Compound, Space group, Case, Theory, Remark, Specific surface energy [J m⁻²]
(110)-oriented orthorhombic In₂NP surface, "Pmc2₁, No. 26", 16.6 Å film, WC, doubtful: it includes the strain energy of another functional's geometry, 0.7
(0001)-oriented hexagonal Ni₃Sn surface, -, 8.4 Å film, DFT (LDA), doubtful: it includes the strain energy of another functional's geometry, 2.1
(010)-oriented orthorhombic ordered Hf₀.₅Zr₀.₅O₂ surface, "Pmmn, No. 59", 7.1 Å film, CHGNet 0.3.0+D3(BJ) (machine-learned potential), -, 1.2
(100)-oriented orthorhombic ordered W₀.₅Mo₀.₅N surface, "Pnnm, No. 58", 9.8 Å film, DFT (LDA), -, 2.5